DFT results

crystal & symmetry & method & result \\
\hline
Eu-Al compound EuAl$_{2}$ & No. 227 & DFT-r2SCAN & log moment slope with log volume 0.05; hydrostatic bulk modulus 60.5 GPa \\
Ag$_{2}$Al$_{2}$Te$_{3}$S & No. 5 & r2SCAN+rVV10 & distance to the next valence band 0.18 eV \\
YCu4Al8Si & I4/mmm & DFT-r2SCAN & mean Bader charge (Y) 1.66 e; mean Bader charge (Cu) -2.92 e; mean Bader charge (Al) 1.53 e; mean Bader charge (Si) -2.24 e \\
C$_{12}$H$_{12}$N$_{4}$NiO$_{4}$ & No. 70 & r2SCAN+rVV10 & formation energy -0.33 eV/atom \\
In4SnSe7 & Pmn21 & DFT-r2SCAN & r2SCAN gap without the coupling 1.80 eV \\
Y-Mg-Sn compound Y$_{2}$MgSn$_{2}$ & No. 127 & DFT-r2SCAN & elastic constant (C11) 108 GPa; elastic constant (C12) 40.4 GPa; elastic constant (C13) 44.7 GPa; elastic constant (C33) 116 GPa; elastic constant (C44) 59.7 GPa; elastic constant (C66) 53.3 GPa \\
Nd$_{3}$UO$_{6}$Cl$_{3}$ & No. 176 & DFT-r2SCAN & shear modulus 45.7 GPa; Young's modulus 117 GPa; Poisson ratio 0.29; density 6.81 g/cm³; hydrostatic bulk modulus 90.2 GPa; universal anisotropy index 0.27 \\
cerium ruthenium hydride CeRuH$_{6}$ & No. 166 & r2SCAN shifted to the HSE06 gap & refractive index at 589 nm (across c) 3.57; refractive index at 589 nm (along c) 3.91 \\
CsSrMnS4 & P21/m & r2SCAN+rVV10 shifted to the HSE06 gap & theoretical onset above band gap 0.02 eV; onset of direct absorption at 10 per μm 1.60 eV; direct absorption at 589 nm 12 per μm; efficiency of an ideal solar cell 0.5 μm thick by direct absorption 32.5 % \\
Ca-Ag-In compound Ca$_{2}$Ag$_{6}$In & No. 164 & DFT-r2SCAN & theoretical band gap 0.00 eV \\
Fe-Pt-Zn compound Fe$_{5}$Pt$_{6}$Zn & No. 12 & DFT-r2SCAN & volume 14.0 Å³/atom \\
FeZrSbO$_{6}$ & No. 149 & r2SCAN+U & shear modulus 104 GPa; Young's modulus 266 GPa; Poisson ratio 0.28; density 5.82 g/cm³; hydrostatic bulk modulus 204 GPa; universal anisotropy index 0.42 \\